Q: What does GGA-PBEsol give for AuPtCaSr (F-43m)?
A: The theoretical band gap Eg is 0.00 eV.

Task: estimate the vdW-DF-cx result for AlB4N3P2 (R3m).
Answer: theoretical band gap Eg 0.44 eV

Task: estimate the HSE result for Pt2Ti3Si (P4/mmm) (at the lattice parameters of Ti3Pt2Ga).
Answer: theoretical band gap Eg 0.00 eV

Q: What does HSE give for Hg2SiSeS3 (P1)?
A: The theoretical band gap Eg is 1.98 eV.

Task: estimate the HSE result for Sn2HfSe6 (C2/m).
Answer: theoretical band gap Eg 0.76 eV

Q: What does GGA-PBEsol give for Ga2NSb (Cm)?
A: The theoretical band gap Eg is 0.00 eV.

Q: What does HSE give for cubic spinel In2CdO4 ((110) biaxial strain, ε = -1%)?
A: The theoretical band gap Eg is 2.56 eV.

Task: estimate the r²SCAN result for CsKS (P63/mmc).
Answer: theoretical band gap Eg 2.27 eV